With r2SCAN meta-GGA, we obtain for Tl3SeCl [C2/m, No. 12] (remark: doubtful: it includes the strain energy of another functional's geometry) a formation enthalpy of -0.69 eV atom⁻¹.